Relaxed structures from a DFT study of interstitial O near the interface of SiO2 on 4H-SiC(11-20)

They can include metastable forms and reference structures, such as a clean host or a free molecule. Learned potentials proposed many of the starting structures, and made any amorphous part.

A periodic cell (C80H4O58Si106, charge -2), relaxed in r2SCAN:
248
Lattice="10.6618 0 0 0 10.0772 0 0.455 0.5969 26.1351" pbc="T T T"
C 8.097 2.132 0.508
Si 2.797 0.175 0.614
C 2.802 2.096 0.588
C 4.548 7.094 0.643
C 6.418 9.533 0.612
Si 8.116 0.229 0.707
Si 4.565 5.202 0.697
C 10.045 7.242 0.724
Si 6.34 7.64 0.656
C 1.079 9.534 0.744
Si 1.003 2.652 0.762
Si 6.323 2.743 0.754
C 0.924 4.549 0.759
C 6.332 4.616 0.794
Si 9.914 5.372 0.77
Si 1.171 7.69 0.874
Si 9.009 2.749 2.129
Si 0.119 0.191 2.216
Si 5.441 0.169 2.151
C 0.105 2.075 2.247
C 5.45 2.058 2.236
Si 3.684 2.688 2.177
C 3.676 4.572 2.211
C 9.019 4.64 2.246
C 7.266 7.125 2.204
Si 3.714 7.732 2.236
Si 9.041 7.79 2.223
C 3.668 9.635 2.176
C 9.009 9.677 2.215
Si 1.903 5.182 2.272
Si 7.241 5.242 2.292
C 1.976 7.052 2.352
Si 2.792 0.188 3.735
C 2.781 2.079 3.719
C 8.12 2.108 3.701
C 4.605 7.12 3.749
C 1.019 9.629 3.746
C 6.348 9.637 3.706
Si 8.119 0.215 3.751
Si 1 2.7 3.784
Si 6.338 2.702 3.77
C 1.007 4.582 3.794
C 6.339 4.592 3.785
Si 4.568 5.22 3.758
Si 9.901 5.233 3.792
C 9.908 7.135 3.764
Si 1.028 7.74 3.812
Si 6.372 7.753 3.751
Si 0.123 0.188 5.302
Si 5.453 0.189 5.276
C 0.114 2.079 5.305
C 5.449 2.081 5.293
Si 3.67 2.704 5.278
Si 9.004 2.714 5.284
C 3.676 4.594 5.276
C 9.008 4.601 5.306
Si 1.902 5.223 5.324
Si 7.232 5.229 5.315
C 1.913 7.12 5.326
C 7.246 7.126 5.284
Si 3.69 7.747 5.29
Si 9.016 7.755 5.307
C 3.678 9.635 5.267
C 9.004 9.646 5.282
Si 2.787 0.193 6.826
Si 8.117 0.194 6.835
C 2.779 2.085 6.804
C 8.111 2.088 6.817
Si 6.333 2.709 6.847
C 1.009 4.596 6.845
C 6.341 4.599 6.827
Si 4.566 5.229 6.816
Si 9.9 5.231 6.85
C 4.576 7.125 6.804
C 9.905 7.128 6.832
Si 6.35 7.752 6.828
C 1.009 9.638 6.832
C 6.34 9.639 6.81
Si 1.002 2.707 6.856
Si 1.019 7.75 6.862
C 3.672 4.596 8.318
C 7.243 7.127 8.348
Si 3.684 7.757 8.348
C 3.67 9.643 8.35
Si 5.445 0.192 8.371
Si 10.781 0.194 8.393
C 5.441 2.087 8.373
C 10.772 2.087 8.386
Si 3.66 2.707 8.364
Si 8.998 2.711 8.381
C 9.011 4.601 8.366
Si 1.9 5.228 8.394
Si 7.237 5.23 8.367
C 1.909 7.125 8.379
Si 9.016 7.752 8.382
C 9.002 9.64 8.365
Si 4.567 5.235 9.841
C 4.579 7.13 9.842
C 2.767 2.088 9.877
C 8.099 2.087 9.906
Si 6.32 2.712 9.938
C 1.012 4.598 9.923
C 6.346 4.601 9.873
Si 9.908 5.227 9.917
C 9.916 7.124 9.902
Si 1.026 7.75 9.937
Si 6.354 7.755 9.894
C 1.001 9.641 9.918
C 6.332 9.644 9.902
Si 2.774 10.282 9.912
Si 8.111 10.269 9.921
Si 0.996 2.709 9.957
C 3.679 4.597 11.32
Si 3.643 2.721 11.448
C 9.022 4.595 11.433
Si 7.252 5.226 11.411
C 7.285 7.126 11.399
Si 3.682 7.789 11.376
C 9.001 9.641 11.446
C 3.646 9.655 11.43
C 5.415 2.091 11.471
C 10.748 2.086 11.502
Si 8.98 2.708 11.464
Si 1.912 5.221 11.492
C 1.917 7.122 11.454
Si 9.048 7.751 11.458
Si 5.413 10.284 11.458
Si 10.781 10.269 11.49
Si 4.621 5.327 12.727
C 4.685 7.166 12.765
C 2.728 2.079 12.917
C 6.316 4.598 12.897
Si 6.385 7.799 12.906
C 8.032 2.079 12.981
Si 9.928 5.229 12.99
C 9.929 7.118 13.007
C 0.991 9.62 13.023
C 6.32 9.665 12.967
Si 8.078 10.265 12.987
Si 1.016 2.737 13.072
Si 6.234 2.711 13.079
C 1.053 4.605 13.055
Si 1.073 7.721 13.055
Si 2.754 10.278 13.054
O 3.647 5.157 13.954
Si 3.833 7.587 14.349
Si 8.92 2.748 14.432
Si 7.135 5.285 14.417
C 8.912 4.626 14.459
C 7.203 7.151 14.465
Si 8.959 7.718 14.517
C 3.73 9.447 14.469
C 8.977 9.575 14.468
Si 10.71 10.225 14.539
C 5.267 2.009 14.645
C 10.671 2.051 14.604
C 2.05 7.141 14.553
Si 5.422 10.202 14.569
Si 3.283 2.155 14.75
Si 2.069 5.147 14.71
H 8.47 9.952 15.364
O 6.104 4.884 15.599
C 3.019 3.791 15.698
O 4.739 7.202 15.702
O 0.756 5.156 15.772
O 3.115 9.359 15.839
O 6.179 9.436 15.835
O 8.362 2.342 15.943
Si 9.857 5.358 15.899
O 9.532 6.969 15.895
Si 6.244 7.79 15.938
Si 1.798 8.354 15.934
O 0.573 9.432 15.877
O 10.903 2.447 16.043
O 5.513 2.51 16.016
Si 4.817 4.024 16.151
H 2.528 3.475 16.626
Si 9.56 2.844 16.932
O 9.435 4.458 17.215
O 1.669 7.551 17.342
O 6.903 7.434 17.413
O 4.707 4.672 17.638
O 9.49 2.116 18.354
Si 1.792 7.718 18.918
Si 7.196 8.04 18.889
O 8.65 8.785 18.963
Si 4.734 4.258 19.148
O 3.371 7.978 19.205
O 5.924 9.01 19.189
O 4.145 2.783 19.368
O 0.695 8.832 19.375
O 6.278 4.265 19.588
O 3.752 10.391 19.618
O 1.497 6.396 19.828
Si 4.452 8.98 19.841
Si 9.329 2.073 19.941
Si 9.888 9.146 19.965
O 3.88 5.265 20.064
O 7.246 6.995 20.138
Si 3.376 1.709 20.25
O 1.79 1.99 20.239
O 9.79 0.613 20.398
O 7.825 2.342 20.455
O 10.233 3.174 20.707
Si 2.535 5.67 20.84
Si 6.98 3.637 20.884
Si 1.046 2.955 21.299
O 1.789 4.378 21.448
O 9.758 8.377 21.379
O 4.614 8.628 21.415
O 7.836 4.844 21.516
Si 7.216 6.332 21.613
O 3.757 1.733 21.82
O 5.851 3.257 21.954
O 3.034 6.608 22.075
O 5.692 6.352 22.186
Si 4.439 7.359 22.395
Si 5.001 2.152 22.734
O 1.031 2.276 22.787
O 8.114 7.042 22.758
Si 9.023 8.368 22.803
O 5.907 0.863 23.005
O 8.053 9.617 23.107
Si 7.22 0.656 23.922
O 8.066 2.044 23.922
O 4.442 7.907 23.914
O 10.041 3.771 24.026
O 10.159 8.294 23.959
O 4.479 2.794 24.106
Si 0.86 3.131 24.149
O 2.219 4.029 24.332
O 7.594 4.575 24.428
Si 8.644 3.317 24.739
Si 3.619 3.662 25.136
Si 3.967 8.371 25.372
Si 10.304 8.997 25.399
O 6.487 10.467 25.373
O 4.323 5.09 25.506
Si 7.767 5.813 25.492
O 7.45 7.438 25.456
O 0.966 9.976 25.514
O 3.868 10.011 25.469
O 9.145 10.131 25.513
O 0.752 2.464 25.625
H 6.017 2.901 25.72
O 9.379 5.669 25.658
O 2.474 7.766 25.686
H 1.904 5.539 26.022

A periodic cell (C80H4O58Si106, charge -2), relaxed in r2SCAN:
248
Lattice="10.6618 0 0 0 10.0772 0 0.455 0.5969 26.1351" pbc="T T T"
C 8.103 2.129 0.509
Si 2.801 0.169 0.611
C 2.809 2.091 0.585
C 4.552 7.091 0.645
C 6.422 9.531 0.612
Si 8.12 0.225 0.708
Si 4.569 5.199 0.701
C 10.049 7.236 0.726
Si 6.343 7.637 0.656
C 1.083 9.528 0.743
Si 1.008 2.646 0.759
Si 6.328 2.74 0.755
C 0.928 4.544 0.758
C 6.336 4.612 0.796
Si 9.918 5.367 0.771
Si 1.174 7.684 0.875
Si 9.014 2.744 2.129
Si 0.123 0.186 2.215
Si 5.445 0.165 2.151
C 0.11 2.07 2.245
C 5.455 2.054 2.237
Si 3.689 2.683 2.176
C 3.68 4.567 2.213
C 9.023 4.636 2.247
C 7.27 7.121 2.204
Si 3.717 7.727 2.237
Si 9.045 7.785 2.224
C 3.671 9.63 2.175
C 9.013 9.672 2.214
Si 1.907 5.176 2.273
Si 7.245 5.238 2.294
C 1.98 7.047 2.353
Si 2.796 0.183 3.734
Si 8.123 0.21 3.749
C 2.785 2.074 3.717
C 8.125 2.103 3.7
C 4.609 7.115 3.748
C 1.023 9.624 3.745
C 6.352 9.632 3.704
Si 1.005 2.695 3.784
Si 6.343 2.698 3.77
C 1.011 4.577 3.795
C 6.344 4.587 3.787
Si 4.572 5.215 3.761
Si 9.905 5.228 3.794
C 9.912 7.13 3.764
Si 1.032 7.734 3.813
Si 6.376 7.748 3.752
Si 0.127 0.184 5.301
Si 5.457 0.183 5.273
C 0.119 2.074 5.304
C 5.454 2.076 5.291
Si 3.675 2.7 5.276
Si 9.008 2.709 5.283
C 3.68 4.589 5.278
C 9.012 4.596 5.307
Si 1.906 5.218 5.327
Si 7.237 5.224 5.319
C 1.916 7.115 5.327
C 7.25 7.12 5.283
Si 3.694 7.74 5.289
Si 9.02 7.749 5.306
C 3.682 9.629 5.263
C 9.007 9.641 5.279
Si 2.79 0.186 6.82
Si 8.12 0.189 6.832
C 2.784 2.079 6.798
C 8.116 2.083 6.813
Si 6.339 2.705 6.845
C 1.014 4.591 6.848
C 6.345 4.593 6.831
Si 4.57 5.222 6.823
C 4.58 7.117 6.8
C 9.908 7.122 6.831
Si 6.353 7.745 6.828
C 1.012 9.632 6.829
C 6.344 9.633 6.805
Si 1.008 2.702 6.855
Si 9.902 5.226 6.852
Si 1.022 7.743 6.864
C 3.681 4.59 8.329
C 7.245 7.121 8.347
Si 3.686 7.745 8.345
C 3.674 9.632 8.338
C 5.448 2.082 8.37
C 10.776 2.082 8.384
Si 3.669 2.705 8.354
Si 9.002 2.708 8.378
C 9.01 4.596 8.367
Si 1.908 5.222 8.4
Si 7.235 5.226 8.376
C 1.912 7.12 8.38
Si 9.018 7.745 8.381
C 9.005 9.635 8.359
Si 5.449 10.265 8.366
Si 10.781 10.265 8.389
C 4.579 7.121 9.832
C 2.774 2.075 9.855
C 8.107 2.083 9.902
Si 1.006 2.708 9.949
Si 6.328 2.711 9.938
C 1.013 4.594 9.925
C 6.345 4.599 9.89
Si 4.56 5.234 9.875
Si 9.912 5.224 9.916
C 9.921 7.12 9.898
Si 1.029 7.743 9.942
Si 6.352 7.746 9.896
C 1.002 9.636 9.915
C 6.335 9.637 9.89
Si 2.778 10.268 9.896
Si 8.111 10.264 9.913
C 3.643 4.587 11.336
Si 3.641 2.708 11.418
C 9.035 4.593 11.432
Si 7.26 5.236 11.427
C 7.291 7.128 11.393
Si 3.706 7.742 11.392
Si 9.042 7.747 11.449
C 3.656 9.627 11.401
C 9.001 9.637 11.434
Si 5.421 10.269 11.444
C 5.424 2.084 11.468
C 10.768 2.092 11.5
Si 9 2.709 11.452
Si 1.904 5.23 11.496
C 1.908 7.124 11.469
Si 10.776 10.272 11.482
C 4.709 7.108 12.737
C 2.703 1.995 12.874
C 6.385 4.594 12.916
Si 4.569 5.08 12.889
Si 6.361 7.772 12.901
C 8.075 2.067 12.958
Si 9.926 5.231 12.992
C 9.903 7.114 13.002
C 0.968 9.625 13.018
C 6.312 9.656 12.955
Si 2.761 10.207 12.98
Si 8.069 10.254 12.97
Si 1.019 2.732 13.085
Si 6.3 2.722 13.057
C 1.068 4.615 13.086
Si 1.033 7.737 13.062
Si 3.801 2.903 14.028
O 3.6 5.646 14.135
Si 3.785 7.465 14.316
Si 8.929 2.746 14.42
Si 7.146 5.284 14.441
C 3.71 9.424 14.42
C 8.933 4.623 14.479
C 7.184 7.148 14.486
Si 8.94 7.705 14.52
C 8.953 9.563 14.456
Si 5.403 10.18 14.547
Si 10.664 10.231 14.532
C 5.372 1.977 14.625
C 10.675 2.054 14.598
C 1.921 7.239 14.603
Si 2.007 5.231 14.766
H 8.438 9.945 15.345
C 3.082 3.759 15.505
O 6.098 4.882 15.631
O 3.009 9.559 15.717
O 4.688 7.285 15.751
O 6.176 9.459 15.826
O 8.376 2.323 15.931
O 0.779 5.132 15.887
Si 9.864 5.351 15.93
O 9.541 6.96 15.897
Si 6.21 7.814 15.947
Si 1.756 8.479 15.925
O 0.514 9.544 15.929
O 5.506 2.474 16.007
O 10.918 2.45 16.027
H 2.6 3.074 16.215
Si 4.829 3.989 16.166
Si 9.57 2.825 16.924
O 9.419 4.434 17.229
O 1.711 7.687 17.347
O 6.88 7.471 17.427
O 4.602 4.599 17.644
O 9.527 2.08 18.339
Si 1.804 7.758 18.928
Si 7.179 8.083 18.897
O 8.645 8.809 18.972
Si 4.705 4.213 19.162
O 5.91 9.066 19.201
O 3.394 7.936 19.253
O 4.262 2.686 19.387
O 0.703 8.861 19.41
O 6.251 4.332 19.577
O 3.64 10.349 19.669
O 1.476 6.411 19.793
Si 9.32 2.074 19.924
Si 4.444 8.986 19.869
Si 9.883 9.159 19.98
O 3.79 5.151 20.083
O 7.221 7.038 20.148
O 1.818 2.11 20.223
Si 3.376 1.707 20.274
O 9.772 0.624 20.425
O 7.802 2.371 20.38
O 10.206 3.18 20.698
Si 6.97 3.662 20.847
Si 2.481 5.685 20.839
Si 1.017 3.003 21.304
O 9.748 8.374 21.384
O 4.645 8.643 21.439
O 1.675 4.46 21.507
O 7.832 4.859 21.49
Si 7.201 6.342 21.607
O 3.749 1.734 21.845
O 5.855 3.254 21.923
O 3.024 6.639 22.042
O 5.674 6.336 22.174
Si 4.436 7.36 22.393
Si 5.012 2.163 22.731
O 1.023 2.285 22.774
O 8.094 7.044 22.762
Si 9.013 8.363 22.808
O 5.915 0.873 23.005
O 8.052 9.617 23.112
Si 7.224 0.659 23.926
O 8.076 2.043 23.923
O 4.439 7.886 23.919
O 10.047 3.774 24.031
O 10.153 8.284 23.962
O 4.507 2.816 24.103
Si 0.865 3.13 24.145
O 2.23 4.02 24.329
O 7.597 4.573 24.428
Si 8.65 3.317 24.741
Si 3.628 3.661 25.136
Si 3.969 8.362 25.375
Si 10.305 8.99 25.4
O 6.49 10.47 25.375
O 4.324 5.092 25.511
Si 7.769 5.81 25.492
O 7.452 7.435 25.456
O 0.968 9.968 25.513
O 3.872 10.003 25.467
O 9.149 10.126 25.514
O 0.759 2.458 25.62
H 6.024 2.898 25.722
O 9.381 5.666 25.66
O 2.475 7.759 25.688
H 1.908 5.535 26.021

A periodic cell (C80H4O58Si106, charge -1, net moment 1 μB), relaxed in r2SCAN:
248
Lattice="10.6618 0 0 0 10.0772 0 0.455 0.5969 26.1351" pbc="T T T"
C 8.095 2.118 0.512
Si 2.798 0.159 0.617
C 2.811 2.08 0.581
C 6.413 9.521 0.616
Si 8.112 0.215 0.711
Si 4.563 5.191 0.712
C 4.546 7.081 0.659
C 10.044 7.225 0.733
Si 6.337 7.626 0.661
C 1.08 9.517 0.75
Si 1.007 2.635 0.759
Si 6.321 2.728 0.76
C 0.922 4.533 0.758
C 6.328 4.6 0.801
Si 9.911 5.355 0.772
Si 1.17 7.673 0.88
Si 9.009 2.732 2.129
Si 0.117 0.173 2.218
Si 5.438 0.152 2.158
C 5.449 2.04 2.244
C 0.106 2.057 2.246
Si 3.685 2.67 2.18
C 3.673 4.554 2.223
C 9.016 4.622 2.249
C 7.262 7.109 2.212
Si 3.71 7.714 2.248
Si 9.038 7.772 2.229
C 3.665 9.618 2.187
C 9.006 9.659 2.219
Si 1.9 5.163 2.272
Si 7.238 5.225 2.298
C 1.974 7.033 2.359
Si 2.788 0.168 3.743
C 2.78 2.06 3.726
C 8.119 2.088 3.703
C 6.345 9.616 3.714
Si 8.116 0.195 3.752
Si 0.998 2.681 3.782
Si 6.337 2.683 3.774
C 1.003 4.562 3.792
C 6.336 4.573 3.794
Si 4.565 5.2 3.77
Si 9.898 5.213 3.792
C 4.601 7.1 3.766
C 9.904 7.115 3.771
Si 1.025 7.719 3.815
Si 6.368 7.732 3.76
C 1.016 9.609 3.751
Si 0.119 0.167 5.3
Si 5.45 0.167 5.28
C 0.112 2.057 5.303
C 5.447 2.059 5.299
Si 3.668 2.683 5.285
Si 9.001 2.693 5.28
C 3.672 4.573 5.292
C 9.002 4.579 5.306
Si 1.898 5.202 5.319
Si 7.227 5.207 5.324
C 1.909 7.098 5.331
C 7.24 7.104 5.297
Si 3.686 7.723 5.304
Si 9.011 7.732 5.309
C 3.675 9.612 5.28
C 8.999 9.624 5.286
Si 2.782 0.166 6.833
Si 8.111 0.171 6.833
C 2.777 2.06 6.818
C 8.107 2.064 6.817
Si 0.999 2.688 6.847
Si 6.33 2.686 6.847
C 1.004 4.573 6.831
C 6.334 4.575 6.843
Si 4.558 5.203 6.837
Si 9.895 5.205 6.843
C 4.569 7.099 6.83
C 9.898 7.103 6.837
Si 6.342 7.726 6.838
C 1.005 9.613 6.833
C 6.335 9.614 6.82
Si 1.015 7.724 6.861
C 5.437 2.061 8.378
C 10.769 2.062 8.377
Si 3.658 2.687 8.371
Si 8.995 2.688 8.37
C 3.664 4.573 8.35
C 8.998 4.575 8.358
Si 1.887 5.199 8.382
Si 7.228 5.205 8.382
C 1.902 7.098 8.379
C 7.231 7.102 8.368
Si 3.675 7.72 8.376
Si 9.006 7.725 8.379
C 3.668 9.61 8.367
C 8.997 9.614 8.365
Si 5.442 10.245 8.373
Si 10.774 10.249 8.38
C 2.767 2.051 9.896
C 8.094 2.056 9.901
Si 0.994 2.701 9.93
Si 6.321 2.69 9.929
C 1.009 4.581 9.889
C 6.325 4.575 9.895
Si 4.559 5.192 9.894
Si 9.899 5.199 9.896
C 4.569 7.097 9.896
C 9.9 7.099 9.901
Si 1.013 7.724 9.92
Si 6.341 7.726 9.911
C 0.998 9.609 9.906
C 6.328 9.616 9.908
Si 2.772 10.243 9.916
Si 8.105 10.241 9.908
Si 3.66 2.695 11.427
Si 8.979 2.687 11.44
C 3.711 4.532 11.379
C 8.927 4.576 11.384
C 1.893 7.126 11.439
C 7.254 7.105 11.436
Si 3.675 7.716 11.44
Si 9.033 7.721 11.446
C 8.989 9.603 11.443
C 10.737 2.013 11.454
C 5.435 2.067 11.479
Si 1.923 5.205 11.541
Si 7.172 5.206 11.451
C 3.663 9.619 11.46
Si 10.766 10.221 11.453
Si 5.433 10.259 11.456
C 0.704 4.378 12.645
Si 9.817 5.217 12.898
C 4.63 7.082 12.931
C 2.744 2.088 12.956
C 8.069 2.054 12.987
Si 0.966 2.648 13.014
Si 6.31 2.728 13.037
C 6.309 4.605 13.026
C 9.948 7.1 12.992
Si 1.09 7.734 13.046
Si 6.367 7.747 12.953
C 0.999 9.624 13.02
C 6.307 9.639 12.984
Si 8.081 10.231 12.977
Si 2.77 10.274 13.006
Si 4.418 5.183 13.06
O 2.54 5.456 13.214
Si 8.962 2.743 14.43
C 8.989 4.617 14.446
Si 3.883 7.788 14.433
Si 3.578 2.644 14.522
Si 7.254 5.31 14.494
C 7.256 7.174 14.507
Si 9.021 7.697 14.507
C 3.747 9.62 14.513
C 8.991 9.55 14.46
Si 10.686 10.23 14.515
C 10.696 2.029 14.57
C 5.383 2.064 14.598
Si 5.483 10.266 14.577
C 2.102 7.38 14.689
C 3.893 4.492 14.833
Si 2.312 5.54 14.83
H 8.494 9.926 15.363
O 0.973 5.011 15.556
H 2.888 2.068 15.689
Si 10.046 5.316 15.804
O 9.741 6.926 15.82
O 4.778 7.357 15.78
O 6.248 9.518 15.835
O 5.652 2.633 15.932
O 6.553 5.015 15.948
O 0.566 9.589 15.923
O 3.107 9.663 15.857
O 0.367 2.419 15.973
O 8.476 2.368 15.975
Si 6.327 7.87 15.978
Si 1.836 8.595 16.034
Si 5.161 4.206 16.107
Si 9.731 2.827 16.918
O 9.727 4.454 17.159
O 6.977 7.545 17.444
O 1.723 7.745 17.405
O 4.496 4.578 17.529
O 9.686 2.117 18.343
Si 7.214 8.148 18.934
Si 1.801 7.822 19.002
O 8.667 8.89 19
Si 4.641 4.241 19.076
O 5.913 9.094 19.202
O 4.178 2.733 19.339
O 3.394 7.977 19.293
O 0.713 8.946 19.446
O 6.193 4.362 19.473
O 3.666 10.384 19.67
O 1.442 6.473 19.839
Si 9.351 2.134 19.913
Si 4.459 9.021 19.899
O 3.75 5.223 19.97
Si 9.891 9.231 20.029
O 1.78 2.094 20.227
O 7.803 2.439 20.222
O 7.247 7.086 20.156
Si 3.35 1.737 20.267
O 9.758 0.691 20.47
O 10.202 3.239 20.724
Si 6.939 3.692 20.738
Si 2.483 5.709 20.83
Si 1.017 3.016 21.314
O 7.809 4.868 21.402
O 9.751 8.417 21.408
O 1.721 4.455 21.487
O 4.665 8.669 21.463
Si 7.214 6.353 21.599
O 3.74 1.779 21.83
O 5.857 3.246 21.829
O 3.052 6.642 22.031
O 5.688 6.348 22.16
Si 4.454 7.371 22.403
Si 5.019 2.197 22.701
O 1.021 2.293 22.776
O 8.126 7.016 22.755
Si 9.007 8.362 22.829
O 5.908 0.901 22.998
O 8.013 9.59 23.13
Si 7.205 0.659 23.93
O 8.077 2.031 23.922
O 4.448 7.877 23.931
O 10.042 3.769 24.037
O 10.15 8.28 23.974
O 4.535 2.879 24.067
Si 0.859 3.126 24.154
O 2.226 4.013 24.333
O 7.59 4.563 24.426
Si 8.644 3.307 24.744
Si 3.632 3.663 25.131
Si 3.967 8.351 25.386
Si 10.301 8.983 25.412
O 6.477 10.471 25.381
O 4.311 5.097 25.522
Si 7.761 5.798 25.496
O 7.441 7.423 25.459
O 0.965 9.959 25.521
O 3.87 9.991 25.475
O 9.143 10.117 25.521
O 0.755 2.446 25.624
H 6.012 2.886 25.729
O 9.372 5.657 25.664
O 2.472 7.748 25.693
H 1.901 5.526 26.021

A periodic cell (C80H4O58Si106, charge +1, net moment 1 μB), relaxed in r2SCAN:
248
Lattice="10.6618 0 0 0 10.0772 0 0.455 0.5969 26.1351" pbc="T T T"
C 8.101 2.132 0.504
Si 2.798 0.179 0.608
C 2.804 2.097 0.589
C 4.551 7.095 0.646
Si 6.343 7.641 0.645
C 6.42 9.534 0.602
Si 8.118 0.231 0.695
Si 6.326 2.744 0.742
Si 4.567 5.203 0.685
C 10.048 7.242 0.723
C 1.083 9.535 0.744
Si 1.005 2.654 0.755
C 0.927 4.55 0.756
C 6.333 4.616 0.787
Si 9.918 5.374 0.757
Si 1.174 7.69 0.868
Si 5.442 0.171 2.137
Si 9.012 2.75 2.113
Si 0.119 0.193 2.206
C 0.107 2.076 2.248
C 5.453 2.059 2.233
Si 3.688 2.69 2.165
C 3.678 4.572 2.207
C 9.021 4.641 2.242
C 7.268 7.126 2.203
Si 3.715 7.732 2.228
Si 9.043 7.791 2.212
C 3.67 9.636 2.178
C 9.01 9.677 2.211
Si 1.906 5.183 2.26
Si 7.244 5.243 2.277
C 1.979 7.053 2.354
Si 2.793 0.188 3.723
Si 8.12 0.216 3.735
C 2.784 2.079 3.719
C 8.124 2.109 3.7
Si 4.571 5.221 3.739
Si 6.374 7.753 3.737
C 1.021 9.63 3.748
C 6.35 9.637 3.703
Si 1.003 2.701 3.772
Si 6.343 2.703 3.753
C 1.009 4.582 3.793
C 6.342 4.592 3.78
Si 9.905 5.234 3.776
C 4.607 7.12 3.752
C 9.91 7.135 3.764
Si 1.029 7.74 3.8
Si 0.124 0.188 5.287
Si 5.455 0.188 5.256
C 0.118 2.079 5.308
C 5.452 2.08 5.289
Si 3.674 2.704 5.259
Si 9.008 2.715 5.264
C 3.678 4.593 5.269
C 9.012 4.601 5.304
Si 1.906 5.224 5.308
Si 7.238 5.23 5.293
C 1.915 7.119 5.33
C 7.247 7.126 5.285
Si 3.692 7.746 5.277
Si 9.017 7.755 5.291
C 3.68 9.634 5.269
C 9.005 9.646 5.281
Si 2.786 0.188 6.805
Si 8.118 0.194 6.816
C 2.781 2.08 6.805
C 8.116 2.088 6.817
Si 1.006 2.707 6.838
Si 6.34 2.71 6.818
C 1.013 4.594 6.849
C 6.346 4.598 6.821
Si 4.571 5.229 6.785
Si 9.905 5.231 6.829
C 4.577 7.123 6.81
C 9.906 7.127 6.836
Si 1.019 7.747 6.847
Si 6.351 7.751 6.809
C 1.009 9.636 6.836
C 6.342 9.639 6.809
Si 5.448 0.19 8.346
Si 3.665 2.707 8.331
C 3.678 4.592 8.301
Si 7.246 5.234 8.335
Si 3.682 7.752 8.335
C 5.444 2.085 8.366
C 10.775 2.084 8.393
Si 9.004 2.713 8.356
C 9.018 4.6 8.368
Si 1.907 5.227 8.375
C 1.909 7.123 8.387
C 7.242 7.128 8.35
Si 9.017 7.751 8.365
C 3.671 9.638 8.351
C 9.002 9.639 8.366
Si 10.778 10.267 8.374
Si 4.571 5.236 9.79
C 2.763 2.073 9.872
C 8.108 2.087 9.909
Si 0.993 2.709 9.935
Si 6.337 2.72 9.889
C 1.024 4.594 9.937
C 6.358 4.605 9.866
Si 9.925 5.228 9.894
C 4.578 7.13 9.859
C 9.911 7.122 9.911
Si 1.018 7.745 9.92
Si 6.356 7.755 9.876
C 0.997 9.637 9.926
C 6.333 9.644 9.899
Si 2.77 10.262 9.883
Si 8.115 10.265 9.9
C 3.676 4.593 11.276
Si 3.639 2.713 11.374
Si 8.995 2.711 11.438
C 9.061 4.594 11.434
Si 7.308 5.239 11.36
C 7.275 7.133 11.411
Si 3.671 7.752 11.382
C 3.652 9.638 11.431
C 8.995 9.639 11.449
Si 5.42 10.268 11.426
C 5.409 2.087 11.453
C 10.763 2.085 11.525
Si 1.912 5.228 11.487
C 1.905 7.121 11.467
Si 9.047 7.751 11.453
Si 10.775 10.26 11.48
Si 4.71 5.249 12.635
C 4.637 7.073 12.831
C 2.729 2.074 12.936
Si 6.325 2.742 12.933
C 6.41 4.598 12.851
Si 6.362 7.766 12.918
C 8.041 2.057 12.982
Si 9.917 5.237 13.004
C 9.923 7.121 13.032
Si 1.062 7.719 13.046
C 0.989 9.621 13.037
C 6.283 9.658 12.971
Si 8.066 10.24 12.974
Si 2.754 10.254 12.981
Si 0.973 2.735 13.098
C 1.068 4.616 13.123
O 3.964 4.489 13.832
Si 3.568 2.934 14.291
Si 8.907 2.738 14.446
Si 7.145 5.29 14.416
Si 3.842 7.623 14.379
C 8.905 4.618 14.477
C 7.174 7.151 14.481
Si 8.933 7.715 14.533
C 3.689 9.502 14.457
C 8.94 9.569 14.467
Si 10.664 10.203 14.546
C 10.655 2.039 14.629
C 2.079 7.127 14.578
Si 5.43 10.201 14.571
C 5.242 2.051 14.722
Si 1.855 5.213 14.852
H 8.444 9.956 15.366
O 6.109 4.883 15.609
O 4.712 7.251 15.739
O 3 9.534 15.744
C 2.979 3.875 15.762
O 6.158 9.455 15.838
O 8.322 2.309 15.931
O 0.66 5.199 15.938
O 9.465 6.972 15.925
O 0.517 9.397 15.877
O 5.464 2.543 15.998
O 10.858 2.476 16.047
Si 9.735 5.359 15.979
Si 6.249 7.804 15.986
Si 1.786 8.385 15.971
Si 4.814 4.143 16.255
H 2.46 3.439 16.617
Si 9.492 2.81 16.971
O 9.304 4.422 17.243
O 1.741 7.578 17.35
O 6.91 7.445 17.426
O 4.705 4.75 17.711
O 9.448 2.065 18.363
Si 7.212 8.045 18.933
Si 1.833 7.721 18.956
O 8.673 8.769 18.961
Si 4.741 4.253 19.229
O 3.41 7.987 19.202
O 5.944 9.025 19.187
O 4.095 2.792 19.306
O 0.709 8.816 19.361
O 6.3 4.195 19.574
O 3.775 10.401 19.6
O 1.539 6.377 19.815
Si 4.477 8.996 19.867
Si 9.331 2.044 19.976
Si 9.906 9.123 19.984
O 3.912 5.262 20.137
O 7.241 6.979 20.145
Si 3.372 1.711 20.245
O 1.786 1.983 20.231
O 9.82 0.591 20.405
O 7.832 2.308 20.49
O 10.243 3.169 20.68
Si 6.997 3.614 20.909
Si 2.541 5.667 20.885
Si 1.047 2.945 21.304
O 9.77 8.343 21.38
O 4.632 8.634 21.428
O 1.786 4.371 21.453
O 7.844 4.837 21.507
Si 7.218 6.321 21.635
O 3.769 1.752 21.801
O 5.844 3.265 21.955
O 3.028 6.633 22.093
O 5.691 6.347 22.189
Si 4.448 7.364 22.414
Si 5.005 2.148 22.74
O 1.026 2.264 22.784
O 8.119 7.033 22.768
Si 9.031 8.359 22.811
O 5.913 0.858 22.991
O 8.064 9.613 23.093
Si 7.226 0.649 23.912
O 8.066 2.042 23.914
O 4.463 7.913 23.925
O 10.043 3.768 24.017
O 10.172 8.289 23.959
O 4.48 2.783 24.11
Si 0.858 3.124 24.147
O 2.219 4.021 24.328
O 7.592 4.573 24.421
Si 8.645 3.316 24.727
Si 3.619 3.661 25.13
Si 3.972 8.377 25.376
Si 10.31 8.999 25.394
O 6.49 10.462 25.364
O 4.323 5.09 25.5
Si 7.77 5.813 25.48
O 7.454 7.439 25.452
O 0.972 9.977 25.517
O 3.875 10.015 25.473
O 9.15 10.13 25.508
O 0.749 2.462 25.628
H 6.016 2.891 25.716
O 9.381 5.666 25.652
O 2.481 7.766 25.688
H 1.908 5.539 26.017
